Computed values

4H-silicon carbide, vacancy-H pair (V_C–H_i), 4H polytype, charge 0, spin 1/2, on the quasi-cubic site of C, about Cs symmetry, nucleus: C with 4 Si at 1.88 to 1.90 Å, 1.9 Å from the atom with the most spin by DFT-HSE06 => isotropic ¹³C hyperfine coupling constant 30.6 MHz, ¹³C anisotropic hyperfine parameter b (A∥ = a + 2b) 4.32 MHz, spin-up minus spin-down electron count in the atom's Voronoi cell 0.051 electrons, N_s↑ − N_s↓ in the atom's PAW sphere 0.005 electrons, p contribution to the site's PAW-sphere spin magnetisation 0.020 electrons